Calculated properties

A neutral B atom on Si's site in H-covered 4H-SiC(0001) (0.98 nm² cell) was studied in rev-vdW-DF2//r2SCAN+rVV10 (remark: r2SCAN+rVV10 missed its lab check), where its segregation energy from the fifth atomic layer to the top atomic layer (negative if favourable) equals -0.15 eV, its third-atomic-layer segregation energy referenced to the fifth atomic layer (negative if exothermic) equals 0.04 eV and its segregation energy from the fifth atomic layer to the top atomic layer, with that site's H gone to the gas as ½ H2 (negative if favourable) equals -1.38 eV.